Computed values

tetragonal Y$_2$MgCu$_3$Ga$_4$ in P$\bar{4}$m2 by r2SCAN meta-GGA → ε$_1$ at 633 nm -3.2, imaginary dielectric function ε$_2$(633 nm) 15
orthorhombic CaCu$_2$In$_5$ in Immm by r2SCAN meta-GGA → average volume per atom 22.3 Å³ per atom